DFT results

low-density non-crystalline InGaZnO4 (mass density 5.53 g/cm³), Ga atom (bonded to 5 O; 3.89 Å from the defect) at an O vacancy holding two H (charge 0; as two H on metals; the missing O was bonded to 1 In, 1 Ga and 1 Zn; nearest metals Zn at 2.6 Å, In at 2.6 Å, Ga at 2.7 Å, Zn at 2.9 Å and Zn at 3.2 Å)
functional: HSE06 on r2SCAN geometries
remark: such values missed their lab check; a learned potential made the glass
⁷¹Ga quadrupole coupling constant (C_Q): 11.3 MHz

amorphous Ga2O3, Ga atom (bonded to 5 O at 1.89 to 1.99 Å), defect-free, quenched sample 3
functional: LAK on r2SCAN geometries
remark: such values missed their lab check; a learned potential made the glass
⁷¹Ga quadrupole coupling constant (C_Q): 30.2 MHz

amorphous phase of In-Ga-Zn-O with 1:2:1 cation stoichiometry, Ga atom (neighbours O at 1.85, 1.86 and 1.93 Å; H at 1.54 Å; nearest metal Ga at 2.86 Å; 1.54 Å from the defect) at interstitial H (charge -1; as H on metal; nearest metals Ga at 1.5 Å, Ga at 2.7 Å, In at 2.8 Å, Ga at 3.0 Å and Ga at 3.0 Å)
functional: DFT (r2SCAN)
remark: such values missed their lab check; a learned potential made the glass; usually not the lowest form at this charge; includes a lasting rearrangement of the glass
⁷¹Ga quadrupole coupling constant (C_Q): 24.1 MHz
quadrupolar asymmetry: 0.71